First-principles data

Cu9Sc5Se12 [Pm] by Boltzmann equation in r²SCAN+rVV10 => mean fractional phonon linewidth at room temperature from r²SCAN Boltzmann transport calculations 8.15 %
LuTaP2 [P63/mmc], temperature: 300 by Boltzmann equation in r²SCAN => mean fractional phonon linewidth at room temperature from r²SCAN Boltzmann transport calculations 0.17 %, relative coherence contribution to the lattice thermal conductivity at room temperature (BTE, r2SCAN) 0.15 %
Pd3Pt5Se8 [P2/m], temperature: 300, grain: 50 by Boltzmann equation in r²SCAN => mean fractional phonon linewidth at room temperature from r²SCAN Boltzmann transport calculations 0.49 %, relative coherence contribution to the lattice thermal conductivity at room temperature (BTE, r2SCAN) 0.90 %
Ca2Mg(CO3)3 [C2], temperature: 300 by Boltzmann equation in r²SCAN => mean fractional phonon linewidth at room temperature from r²SCAN Boltzmann transport calculations 8.10 %
delafossite copper aluminum oxide [R-3m], temperature: 300 by Boltzmann equation in r²SCAN => mean fractional phonon linewidth at room temperature from r²SCAN Boltzmann transport calculations 1.96 %, relative coherence contribution to the lattice thermal conductivity at room temperature (BTE, r2SCAN) 0.25 %
KTlBaZn2Si2Te8 [P222], temperature: 300 by Boltzmann equation in r²SCAN => mean fractional phonon linewidth at room temperature from r²SCAN Boltzmann transport calculations 8.03 %
CoIr2Se4 [Fd-3m], temperature: 300 by Boltzmann equation in r²SCAN => mean fractional phonon linewidth at room temperature from r²SCAN Boltzmann transport calculations 0.35 %, relative coherence contribution to the lattice thermal conductivity at room temperature (BTE, r2SCAN) 1.14 %
ordered Cs14Hg0.5Zn3.5P7 [R-3] by Boltzmann equation in r²SCAN => mean fractional phonon linewidth at room temperature from r²SCAN Boltzmann transport calculations 10.34 %
CsScO2 [Pbca], temperature: 300 by Boltzmann equation in r²SCAN+rVV10 => mean fractional phonon linewidth at room temperature from r²SCAN Boltzmann transport calculations 16.20 %
Ag2AuSn5P6 [I-42m], temperature: 300 by Boltzmann equation in r²SCAN => mean fractional phonon linewidth at room temperature from r²SCAN Boltzmann transport calculations 6.15 %, relative coherence contribution to the lattice thermal conductivity at room temperature (BTE, r2SCAN) 44.49 %
Mg5Al6O14 [P-1], temperature: 300 by Boltzmann equation in r²SCAN => mean fractional phonon linewidth at room temperature from r²SCAN Boltzmann transport calculations 0.94 %, relative coherence contribution to the lattice thermal conductivity at room temperature (BTE, r2SCAN) 7.39 %
AgScSe2 [P-3m1], temperature: 300 by Boltzmann equation in r²SCAN => mean fractional phonon linewidth at room temperature from r²SCAN Boltzmann transport calculations 8.70 %
K2B2OS4 [Pbcn], temperature: 300 by Boltzmann equation in r²SCAN => mean fractional phonon linewidth at room temperature from r²SCAN Boltzmann transport calculations 10.08 %
Mg6AsP3 [Ia-3], temperature: 300 by Boltzmann equation in r²SCAN => mean fractional phonon linewidth at room temperature from r²SCAN Boltzmann transport calculations 1.18 %
lead selenite [P4_1], temperature: 300 by Boltzmann equation in r²SCAN => mean fractional phonon linewidth at room temperature from r²SCAN Boltzmann transport calculations 8.98 %
LiSc2F7 [I-4m2], temperature: 300, grain: 20 by Boltzmann equation in r²SCAN => mean fractional phonon linewidth at room temperature from r²SCAN Boltzmann transport calculations 17.68 %
CrSiS3 [R-3], temperature: 300 by Boltzmann equation in r²SCAN+rVV10 => mean fractional phonon linewidth at room temperature from r²SCAN Boltzmann transport calculations 0.39 %, relative coherence contribution to the lattice thermal conductivity at room temperature (BTE, r2SCAN) 0.49 %
Cs4SnO4 [P-43n], temperature: 300 by Boltzmann equation in r²SCAN => mean fractional phonon linewidth at room temperature from r²SCAN Boltzmann transport calculations 15.50 %
MgVS2 [R-3m], temperature: 300 by Boltzmann equation in r²SCAN+rVV10 => mean fractional phonon linewidth at room temperature from r²SCAN Boltzmann transport calculations 1.12 %, relative coherence contribution to the lattice thermal conductivity at room temperature (BTE, r2SCAN) 1.68 %
KNa8V3O3S9 [P21], temperature: 300 by Boltzmann equation in r²SCAN => mean fractional phonon linewidth at room temperature from r²SCAN Boltzmann transport calculations 7.49 %, relative coherence contribution to the lattice thermal conductivity at room temperature (BTE, r2SCAN) 40.59 %
MnGe7O16 [Cmmm], temperature: 300 by Boltzmann equation in r²SCAN => mean fractional phonon linewidth at room temperature from r²SCAN Boltzmann transport calculations 0.86 %
Rb2SnTe4 [P2_1/c] by Boltzmann equation in r²SCAN+rVV10 => mean fractional phonon linewidth at room temperature from r²SCAN Boltzmann transport calculations 22.70 %
Si4TeO11 [R-3c], temperature: 300 by Boltzmann equation in r²SCAN => mean fractional phonon linewidth at room temperature from r²SCAN Boltzmann transport calculations 4.58 %, relative coherence contribution to the lattice thermal conductivity at room temperature (BTE, r2SCAN) 38.43 %
Mn3VS4 [Pm-3m], temperature: 300, grain: 20 by Boltzmann equation in r²SCAN+rVV10 => mean fractional phonon linewidth at room temperature from r²SCAN Boltzmann transport calculations 2.82 %, relative coherence contribution to the lattice thermal conductivity at room temperature (BTE, r2SCAN) 2.79 %